First-principles data

formula  space group  case  method  remark  (0/-1) acceptor level above the valence band [eV]  (0/-1) acceptor level below the conduction band [eV]
MgN2Zr  R-3m  erbium-on-zirconium substitution (Er_Zr)  hybrid DFT (HSE06)  4f levels left out  0.00  2.04